Simulation summary

ωB97X-D3(BJ) gives RuF5 + SiH2Cl2 → Ru(SiHCl2)F4 + HF (silylation, gas phase) (remark: a species has a lower, rearranged form) a Ru–Si internuclear separation for the new bond in the first-listed product of 2.43 Å, a Mayer's bond order for the new ruthenium-silicon bond in the first-listed product of 0.79 and a Hirshfeld charge of Ru in the first product of 0.74 e.